With r2SCAN meta-GGA, we obtain for Au4Mg (Imma, orthorhombic) an interband contribution to ε2 at 3 eV of 7.6 and an interband contribution to ε2 at 5 eV of 4.7.
With r2SCAN meta-GGA, we obtain for Ba4Hg3Tl (I4/mmm) a Drude plasma frequency of 3.85 eV, an rms band velocity at the Fermi level of 5.72 ×10⁵ m/s, a resistivity–mean free path product (ρλ) of 20.1 ×10⁻¹⁶ Ω m², a lowest plasma frequency ωp of 3.84 eV, a largest principal plasma frequency of 3.88 eV and a ρλ along the most favorable axis of 19.9 ×10⁻¹⁶ Ω m².
Calculations on vendidaite (Al2(SO4)(OH)3Cl·6H2O) with r²SCAN+rVV10 yield an enthalpy of formation of -1.51 eV/atom.
Calculations on Cs2AgP (Cmcm) with r²SCAN+rVV10 yield a pressure coefficient of the band gap dE_g/dP of -62.2 meV/GPa, a computed dE_g/d ln V of 1.38 eV, a computed slope of the minimum direct gap vs. ln(V/V0) of 0.96 eV and a bulk modulus B of 22.2 GPa.
Calculations on MnO6VW (P-1, triclinic) with r²SCAN+U yield a pressure coefficient of the band gap dE_g/dP of -26.2 meV/GPa, a computed dE_g/d ln V of 3.02 eV, a computed slope of the minimum direct gap vs. ln(V/V0) of 2.86 eV, a log-log slope of magnetic moment versus volume of 0.16 and a bulk modulus B of 115 GPa.
With r2SCAN meta-GGA, we obtain for B2NbNi (Pnma, orthorhombic) a principal EFG component Vzz at the Nb site of -3.02 ×10²¹ V/m², a Nb-site field-gradient asymmetry parameter of 0.67, a magnitude of e²qQ/h at the Nb site of 23.4 MHz, a highest nuclear quadrupole resonance frequency of niobium of 3.75 MHz, a principal EFG component Vzz at the Ni site of -2.43 ×10²¹ V/m² and a Ni-site field-gradient asymmetry parameter of 0.98.
With r2SCAN meta-GGA, we obtain for AgRe2O2F6 (C2/m) a computed electronic band gap of 0.00 eV.
With r2SCAN meta-GGA, we obtain for PSc4SeTe2 (P2/m, monoclinic) an interband contribution to ε2 at 0.5 eV of 34, an interband contribution to ε2 at 0.75 eV of 11, an interband contribution to ε2 at 1 eV of 7.9, an interband contribution to ε2 at 1.25 eV of 8.9, an interband contribution to ε2 at 1.5 eV of 12 and an interband contribution to ε2 at 2 eV of 8.0.